Simulation summary

1. Ga2AlInP4 (Cm): hybrid DFT (HSE06) (remark: doubtful: it includes the strain energy of another functional's geometry) energy of mixing from GaAlP2 and GaInP2 in the C2/m structure 11.74 meV/atom